With r2SCAN+rVV10, we obtain for recoil-free γ-ray resonance absorption by neptunium-237 in Rb3Ce3NpS8 in R-3m a Np Mössbauer shift δ (w.r.t. NpAl2) of 0.00 mm/s.
Calculations on recoil-free γ-ray resonance absorption by neptunium-237 in CeCu2NpO2S2 in P4mm with r2SCAN yield a Np Mössbauer shift δ (w.r.t. NpAl2) of 25 mm/s.
With r2SCAN+rVV10, we obtain for recoil-free γ-ray resonance absorption by neptunium-237 in TlNpGeSe3 in P2_1/m a Np Mössbauer shift δ (w.r.t. NpAl2) of 21 mm/s.
With r2SCAN, we obtain for recoil-free γ-ray resonance absorption by neptunium-237 in Ra2NpO2(PO4)2 in C2/m a Np Mössbauer shift δ (w.r.t. NpAl2) of -50 mm/s.
With r2SCAN, we obtain for recoil-free γ-ray resonance absorption by neptunium-237 in TlNpNbO6 in P-31c a Np Mössbauer shift δ (w.r.t. NpAl2) of -57 mm/s.
Calculations on recoil-free γ-ray resonance absorption by neptunium-237 in Na3U2NpS6 in C2/m with r2SCAN yield a Np Mössbauer shift δ (w.r.t. NpAl2) of 22 mm/s.
With r2SCAN+rVV10, we obtain for recoil-free γ-ray resonance absorption by neptunium-237 in K3Np2PuTe6 in C2/m a Np Mössbauer shift δ (w.r.t. NpAl2) of 24 mm/s.
With r2SCAN, we obtain for recoil-free γ-ray resonance absorption by neptunium-237 in Ag2ScNpO6 in P2_1/c a Np Mössbauer shift δ (w.r.t. NpAl2) of -79 mm/s.